First-principles data

At the r²SCAN+rVV10 level, N₂H₄ adsorbed on hydroxylated hexagonal La₂O₃(0001) with 10.0 OH per nm² (adsorbed as the whole molecule, 0.83 per square nanometre) (remark: not checked against measurements; distant slab atoms move, so it may depend on the cell's size; one of several forms of this termination; the surface is metastable, as it has a lower form; a bond of the surface opens) shows an Ead (negative values indicate attraction to the surface) of -1.01 eV. At the RPBE-D3//r²SCAN+rVV10 level, acetylacetone (enol) adsorbed on fluorinated α-Al2O3(0001), with 15.3 bridging F per nm² (coverage 0.73 per nm², intact) (remark: not checked against measurements) shows an Ead (negative values indicate attraction to the surface) of -0.43 eV. According to RPBE//rev-vdW-DF2, adsorbed AlH(CH₃)Cl on Al/Ir-terminated IrAl(110) (remark: the same calculation in rev-vdW-DF2 missed its lab check; a bond is so stretched that an adsorbate may be little more than its pieces) has an adsorption energy, with more negative values meaning stronger binding of -2.31 eV and a ΔE_form (ref. Al(s), CH₄(g), HCl(g), H₂(g)) of -2.30 eV. According to ωB97M-V//r²SCAN+rVV10, SiMe3(NHSiMe3) adsorbed on amorphous SiO2 with 4.1 Si-CH3 per nm² (adsorbed as the whole molecule, 0.69 per square nanometre) (remark: not checked against measurements; one small patch, and a learned potential made the glass) has an Ead (negative values indicate attraction to the surface) of -0.70 eV. According to rev-vdW-DF2, (2,4-dimethylpentadienyl)(ethylcyclopentadienyl)ruthenium adsorbed on Mo(110), with half a layer of O in threefold hollows (2×1) (adsorbed as the whole molecule, 0.89 per square nanometre) (remark: not checked against measurements) has an Ead (negative values indicate attraction to the surface) of -1.08 eV. At the rev-vdW-DF2//r²SCAN+rVV10 level, BF₃ adsorbed on H-terminated 4H-SiC(0001), with one H on each top Si atom (adsorbed as the whole molecule, 1.02 per square nanometre) (remark: not checked against measurements) shows an Ead (negative values indicate attraction to the surface) of -0.15 eV. At the ωB97M-V//r²SCAN+rVV10 level, TiCl₄ adsorbed at a hydroxylated β-Ga₂O₃(010) surface with 5.8 singly coordinated and 5.8 bridging OH per nm² (adsorbed as the whole molecule, 0.73 per square nanometre) (remark: not checked against measurements) shows an Ead (negative values indicate attraction to the surface) of -1.87 eV. At the HSE06-D3//r²SCAN+rVV10 level, ZnMe2 adsorbed on hydroxylated wurtzite ZnO(0001), with 5.6 bridging OH per nm² (adsorbed as the whole molecule, 0.92 per square nanometre) (remark: not checked against measurements; the slab has an unscreened polarization field; at best metastable, as a reacted form is lower in r2SCAN+rVV10; a bond of the surface opens) shows an Ead (negative values indicate attraction to the surface) of -1.06 eV.